[r2SCAN] PtAlCrO6 [P42nm]: volume = 10 Å³/atom
[r2SCAN+rVV10] RbVPS5 [C2/m]: mean Bader basin volume (Rb) = 27.5 Å³, mean Bader basin volume (V) = 9.1 Å³, mean Bader basin volume (P) = 9.9 Å³, mean Bader basin volume (S) = 30.1 Å³